formula & space group & functional & lowest zone-center optical phonon frequency (negative if imaginary) [cm^-1] \\
\hline
tetragonal MgTiGa2 & P4/mmm & DFT-PBEsol & 146.0 \\
rhombohedral Sc4Ru & R-3m & SevenNet-0 (machine-learned potential) & 22.96 \\
Mn3Zn & R-3m & PET-OMat-S (machine-learned potential) & 88.58 \\
Ta2V3Rh & R-3m & DFT-PBEsol & 133.7 \\